Computed values

interstitial O near the interface of amorphous Al2O3 on amorphous In3GaZn2O8 (5.0 Å into the amorphous Al2O3 from interface 2, bonded to 2 Al + 1 O at charge 0, bonded to 3 Al at charge -2) was studied in TASK (remark: one site in one model; its depth differs with its charge; the same calculation in HSE06 missed its lab check), where its 0/-2 trap level above the valence band edge of amorphous In3GaZn2O8 equals 0.52 eV.
N_O point defect close to the interface of amorphous HfO2 on amorphous In3GaZn2O8 (0.5 Å from interface 1 in a-In3GaZn2O8, coordinated by 1 Ga, 1 Hf and 1 Zn) was studied in HSE06 (remark: one site in one model; the glass itself may hold the carrier; includes a wider rearrangement of the stack; this method missed its lab check), where its 0/-1 trap level above the valence band edge of amorphous In3GaZn2O8 equals 1.87 eV, its trap level (0/-1) below EC of a-In3GaZn2O8 equals 0.40 eV, its 0/-1 trap level above the valence band edge of amorphous HfO2 equals 2.26 eV and its trap level (0/-1) below EC of a-HfO2 equals 3.29 eV.